Simulation summary

r2SCAN predicts that an O atom (bonded to 2 In, 1 Ga and 1 Zn; 3.21 Å from the defect) at an O vacancy holding one H (charge +1; as H on metal; the missing O was bonded to 2 Ga and 1 Zn; nearest metals Zn at 2.2 Å, Ga at 2.2 Å, Ga at 2.4 Å, Zn at 2.8 Å and Ga at 3.2 Å) in amorphous InGaZnO4 (remark: such values missed their lab check; a learned potential made the glass) has a NQCC C_Q for ¹⁷O of 2.18 MHz and an asymmetry η_Q of the quadrupole coupling tensor of 0.49.